Calculated properties

r2SCAN+rVV10//rev-vdW-DF2 predicts that the reaction Rh(hfac)(CO)2* → Rh(hfac)(CO)* + CO* on Rh(211) (hfac: hexafluoroacetylacetonate) (remark: the same calculation in rev-vdW-DF2 missed its lab check; the slab's lower magnetic state isn't used) has an activation barrier relative to the adsorbed reactant of 0.02 eV and a saddle-point energy with respect to the gaseous reactant of -4.64 eV.
r2SCAN+rVV10//rev-vdW-DF2 predicts that cleavage of H from the cyclic adsorbate cyclo[C(CH(CH3)2)CH2CH2CH(CH3)CHCH]*, leaving cyclo[C(CH(CH3)2)CH2CH2C(CH3)CHCH]* and H*, on Ru(10-11) (remark: the same calculation in rev-vdW-DF2 missed its lab check) has an activation barrier relative to the adsorbed reactant of 0.15 eV.
r2SCAN+rVV10//rev-vdW-DF2 predicts that the dissociation of adsorbed SiH2N(C(CH3)(NCH(CH3)2))(CH(CH3)2) into adsorbed iPr-amd and adsorbed SiH2 on Co/Si-terminated CoSi2(110) (iPr-amd: N,N'-diisopropylacetamidinate) (remark: the same calculation in rev-vdW-DF2 missed its lab check; the barrier may be too low, as DFT didn't follow the whole path) has an activation barrier relative to the adsorbed reactant of 0.59 eV.
RPBE//rev-vdW-DF2 gives MoHF4(ads) → MoF4(ads) + H(ads) on the Mo(110) surface an activation barrier relative to the adsorbed reactant of 0.03 eV.
r2SCAN+rVV10//rev-vdW-DF2 gives H transfer from adsorbed CH3CH to the Mo/Si-terminated tetragonal MoSi2(110) surface to give CH2CH* and H* (remark: the same calculation in rev-vdW-DF2 missed its lab check) an activation barrier relative to the adsorbed reactant of 0.66 eV.
RPBE//rev-vdW-DF2 gives the reaction AlH(MeCp)* → AlH* + (MeCp)* on Al/Sc-terminated Al3Sc(111) an activation barrier relative to the adsorbed reactant of 0.76 eV.
r2SCAN+rVV10//rev-vdW-DF2 gives the reaction Ir(CH2CHCH2)* → Ir(CH2CHCH)* + H* on Ir(211) (remark: the same calculation in rev-vdW-DF2 missed its lab check) an activation barrier relative to the adsorbed reactant of 0.44 eV.
rev-vdW-DF2 predicts that the reaction CH3NH* → CH3N* + H* on Si-terminated IrSi(011) (axes b < a < c) (remark: this method missed its lab check) has an activation barrier relative to the adsorbed reactant of 1.44 eV.
r2SCAN+rVV10//rev-vdW-DF2 gives the formation of surface-bound Al(CH3) and acac fragments from Al(acac)(CH3) adsorbed on the Al/Ir-terminated (110) facet of IrAl (acac: acetylacetonate) (remark: the same calculation in rev-vdW-DF2 missed its lab check; the saddle has no imaginary mode on a rigid slab; the surface itself rearranges; DFT didn't follow the whole path) an activation barrier relative to the adsorbed reactant of 1.52 eV.
optB88-vdW//rev-vdW-DF2 gives the reaction Ta(NH2)F5* → Ta(NH)F5* + H* on N-terminated ε-TaN(10-11) (remark: the same calculation in rev-vdW-DF2 missed its lab check; a bond is so stretched that an adsorbate may be little more than its pieces; the barrier may be far too high, as the path may not begin at the reactant's lowest pose; further bonds break past the saddle) an activation barrier relative to the adsorbed reactant of 1.75 eV.
r2SCAN+rVV10//rev-vdW-DF2 gives the surface dissociation step Ti(NH2)Cl4* + * → Ti(NH2)Cl3* + Cl* on N/Ti-terminated TiN(100) (remark: the same calculation in rev-vdW-DF2 missed its lab check) an activation barrier relative to the adsorbed reactant of 0.77 eV.
optB88-vdW//rev-vdW-DF2 gives the reaction AlCl4* → AlCl3* + Cl* on Al-terminated γ-TiAl(110) (remark: the same calculation in rev-vdW-DF2 missed its lab check) an activation barrier relative to the adsorbed reactant of 0.02 eV.